Simulation summary

We ran r²SCAN on tetragonal Re₂Nb₃Sb₂ (space group No. 139) and found that its mass density is 10.36 g/cc, its energy relative to competing phases is 158 meV per atom, its cohesive energy is 5.82 eV atom⁻¹ and its electronic DOS g(E_F) is 0.70 per eV per atom.
We ran r2SCAN+rVV10 on orthorhombic VAcO₄ (space group No. 62) and found that its mass density is 6.72 g/cc, its energy relative to competing phases is -246 meV per atom and its cohesive energy is 6.68 eV atom⁻¹.